Computed values

| Crystal | System | Functional | Remark | Transition-state energy E_TS referenced to the isolated neutral passivated dangling bond and H2O(g) [eV] |
|---|---|---|---|---|
| Si dangling bond (two Si and one O back bonds) near the interface of HfO2 on Si(001) with a SiO2 interlayer | 0.6 Å into the Si from interface 1, the upper (001) face of Si against SiO2, total charge 0, reaction: Si-H + H2O → Si-OH + H2 | r2SCAN+rVV10 | one path at one site in one model; r2SCAN's zero-point terms may not suit the hybrids; not checked against measurements | 1.39 |